First-principles data

SiH adsorbed on the Co/Si-terminated CoSi₂(110) surface was studied in rev-vdW-DF2, where its shortest bond from adsorbate Si to surface Co equals 2.57 Å, its shortest bond from adsorbate Si to surface Si equals 2.60 Å and its Si-H bond length within the adsorbate equals 1.50 Å.